First-principles data

Task: estimate the HSE06 result for the (11-20) surface plane of Ba<sub>2</sub>PtAl<sub>2</sub> in R-3m (8.6 Å slab).
Answer: calculated band gap E<sub>g</sub> 0.00 eV

Q: What does HSE06 give for the (010) surface of Al2MnWO8 in Cmmm (9.7 Å film)?
A: The calculated band gap E<sub>g</sub> is 1.94 eV.

Q: What does r2SCAN give for CaHgBr<sub>2</sub> in R-3m?
A: The calculated band gap E<sub>g</sub> is 3.48 eV.

Task: estimate the N12 result for the (010) surface plane of CsBC<sub>2</sub>F<sub>8</sub> in P2<sub>1</sub>/m (3.8 Å slab).
Answer: calculated band gap E<sub>g</sub> 5.62 eV

Q: What does TASK give for the (100) surface plane of AlB<sub>5</sub>N<sub>6</sub> in C2 (7.9 Å slab)?
A: The calculated band gap E<sub>g</sub> is 3.29 eV.

Q: What does r2SCAN give for the (11-20) surface of Hf3ZrC2N2 in R3m (6.5 Å film)?
A: The calculated band gap E<sub>g</sub> is 0.00 eV.

Q: What does PBEsol give for the (010) surface plane of diindium trisulfide (In<sub>2</sub>S<sub>3</sub>) in Fddd (10.7 Å slab)?
A: The calculated band gap E<sub>g</sub> is 0.97 eV.
When bulk In2S3 (β, I41/amd) is measured, the band gap is 2.0 eV.

Q: What does r2SCAN give for the (10-10) surface of TaRu5 in P-62m (4.1 Å film)?
A: The calculated band gap E<sub>g</sub> is 0.00 eV.

Q: What does HISS give for an ultrathin sheet of BiSbTe<sub>3</sub> in Pmn2<sub>1</sub> (1 monolayer)?
A: The calculated band gap E<sub>g</sub> is 1.44 eV.

Q: What does HSE06 give for the (110) surface plane of SnCoGe in F-43m (10.4 Å slab)?
A: The calculated band gap E<sub>g</sub> is 0.00 eV.

Task: estimate the r2SCAN result for LaPtAs in I41md.
Answer: calculated band gap E<sub>g</sub> 0.00 eV

Task: estimate the vdW-DF3-opt2 result for Ba2In2Bi2P in C2/m.
Answer: calculated band gap E<sub>g</sub> 0.00 eV